Simulation summary

[HSE06] Zr3TiC2Pb2 (space group P3m1): enthalpy of formation = -0.78 eV per atom
[HSE06] La2CoAlO6 (space group R-3) (remark: doubtful: it includes the strain energy of another functional's geometry): enthalpy of formation = -2.97 eV per atom
[TM] RbCdBiBr6 (space group P312): enthalpy of formation = -1.21 eV per atom
[MACE-MPA-0 (machine-learned potential)] Co4Pd3Ir (space group Immm): enthalpy of formation = 0.12 eV per atom
[PET-OMat-S (machine-learned potential)] WCrFe (space group Imma): enthalpy of formation = 0.01 eV per atom
[vdW-DF-cx] MgSn2Se3 (space group C2/m), C2/m site ordering (remark: doubtful: it includes the strain energy of another functional's geometry): enthalpy of formation = -0.78 eV per atom
[r²SCAN] GaAl4BP6 (space group P3m1): enthalpy of formation = -0.53 eV per atom
[PET-MAD-S 1.6 (machine-learned potential)] SrTaBr7 (space group P2_1/m): enthalpy of formation = -1.57 eV per atom
[SevenNet-0 (machine-learned potential)] CuZnAs (space group P6_3mc): enthalpy of formation = -0.02 eV per atom
[BEEF-vdW] Cu2ZnGeSe4 (space group Pmn2_1) (remark: doubtful: it includes the strain energy of another functional's geometry): enthalpy of formation = -0.34 eV per atom
[r²SCAN] LiCu3 (space group Pm-3m): enthalpy of formation = 0.00 eV per atom
[PET-OMAD-S (machine-learned potential)] Ag8Si (space group I4/mmm): enthalpy of formation = 0.06 eV per atom
[r²SCAN] Na2Cu3O4 (space group Immm): enthalpy of formation = -1.01 eV per atom
[PBEsol] Co2NiMoO6 (space group R3): enthalpy of formation = -1.27 eV per atom
[PBEsol] HgZn4Se4Te (space group R3m): enthalpy of formation = -0.49 eV per atom
[LDA] Sr3Mg2Sb4 (space group C2/m) (remark: doubtful: it includes the strain energy of another functional's geometry): enthalpy of formation = -0.89 eV per atom